DFT results

ordered Mg<sub>0.5</sub>Cd<sub>0.5</sub>Po (space group R3m, #160) / r²SCAN+rVV10 / rigidity modulus 11 GPa / Young's modulus E 30 GPa
Zr<sub>4</sub>Ga<sub>3</sub>C<sub>6</sub> (space group P6<sub>3</sub>/mmc, #194) / HSE06 hybrid DFT / calculated bandgap energy 0.00 eV
Zr4BN3 (space group Cmcm) / r2SCAN meta-GGA / rigidity modulus 148 GPa / Young's modulus E 367 GPa
Pd<sub>8</sub>Au<sub>2</sub>Hg(112) slab (space group C2/m, #12) / r2SCAN meta-GGA / surface energy 1.31 J/m^2
Ag<sub>2</sub>MgSnSe<sub>4</sub>(001) slab (space group I-42m, #121) / r²SCAN+rVV10 / ionization potential 5.40 eV
Sc11Ir4In9 (space group Cmmm) / r²SCAN+rVV10 (remark: the magnetic order is undecided) / magnetic moment per atom 0.03 Bohr magnetons per atom
ordered Mg<sub>0.8</sub>Cd<sub>0.2</sub>Te (space group I-4, #82) / derived from HSE06, and from the study of doping limits (r²SCAN, against HSE06's band edges) / energy difference between the n-type and p-type doping limits 2.50 eV
Ta5W4 (space group I4/mmm) / r2SCAN meta-GGA / specific surface energy of the easiest face in its most favourable termination 2.84 J/m^2 / work function Φ for the most stable facet and termination 3.97 eV
CuCrVS<sub>4</sub> (space group Imma, #74) / r2SCAN meta-GGA / rigidity modulus 41 GPa / Young's modulus E 109 GPa
Ba<sub>2</sub>GeS<sub>4</sub> (space group P2<sub>1</sub>/m, #11) / r2SCAN meta-GGA / K<sub>0</sub> 31 GPa
Pb<sub>2</sub>Ti<sub>3</sub>O<sub>8</sub> (space group C2/m, #12), Ni in an interstitial position / r²SCAN+rVV10, against HSE06's band edges / donor transition level below the conduction band minimum 0.87 eV / depth ΔE of the deepest defect level from the closer of E<sub>c</sub> and E<sub>v</sub> 0.87 eV
Lu3AlO6 (space group R-3), interstitial Zn / the study of a defect (r²SCAN, against HSE06's band edges) / E<sub>form</sub> (mid-gap Fermi level, growth conditions favoring the defect) 2.73 eV / formation energy of the interstitial with the Fermi level at midgap, referenced to the pure element 2.73 eV
ordered NiSn<sub>0.25</sub>Ge<sub>0.75</sub>(001) slab (space group P2<sub>1</sub>/m, #11) / r2SCAN meta-GGA / adsorption energy of the undissociated H<sub>2</sub>O molecule with the r²SCAN meta-GGA -0.50 eV
ScHf<sub>3</sub>Zr<sub>2</sub>(20-21) slab (space group P-62m, #189) / r2SCAN meta-GGA / work function Φ 3.40 eV
Sr<sub>2</sub>YbNbO<sub>6</sub> (space group P2<sub>1</sub>/c, #14) / r²SCAN+rVV10 / mass per unit volume 6.51 g/cm^3 / formation energy ΔE<sub>cp</sub> relative to the most competing phases -43 meV/atom / E<sub>coh</sub> 6.36 eV per atom
ScPdAg<sub>2</sub> (space group I4/mmm, #139) / r2SCAN meta-GGA / K<sub>0</sub> 118 GPa
Y<sub>6</sub>Cu<sub>2</sub>Ag(111) slab (space group Immm, #71) / r²SCAN+rVV10 / work function Φ 3.38 eV
BaLaAlO<sub>4</sub> (space group P2<sub>1</sub>2<sub>1</sub>2<sub>1</sub>, #19) / r²SCAN+rVV10 / atomic volume 14.8 Å^3/atom
sulvanite-type Cu3TaSe4 (space group P-43m), neutral Cu vacancy / r²SCAN with the RPA's correction / RPA-corrected E<sub>f</sub>(V_Cu) 1.41 eV
ZnCoSi<sub>2</sub>O<sub>6</sub> (space group C2/c, #15), ion: Cu, by: interstitial, directions: 1 / a learned potential (on structures that it relaxed and DFT didn't) / MLFF-predicted migration energy E<sub>m</sub> of Cu_i along the easiest route 0.414 eV
tetragonal Nb<sub>5</sub>Ge<sub>3</sub>(411) slab / r2SCAN meta-GGA / work function Φ 4.04 eV
Ruddlesden-Popper Ba<sub>2</sub>SnO<sub>4</sub>, neutral vacant O site / r²SCAN with the RPA's correction / RPA-corrected E<sub>f</sub>(V_O) 5.10 eV
InSbS<sub>2</sub> (space group Pm, #6) / r²SCAN+rVV10 / magnetic moment per atom 0.00 Bohr magnetons per atom
Ca<sub>2</sub>Nb<sub>2</sub>O<sub>7</sub>(010) slab (space group P2<sub>1</sub>/c, #14) / r2SCAN meta-GGA / H<sub>2</sub>O adsorption energy at a metal or metalloid cation site -1.04 eV / NH<sub>3</sub> adsorption energy at a metal or metalloid cation site -1.00 eV / relative energy of adsorption ΔE<sub>ad</sub>(H<sub>2</sub>O) − ΔE<sub>ad</sub>(NH<sub>3</sub>) at a surface metal or metalloid ion -0.04 eV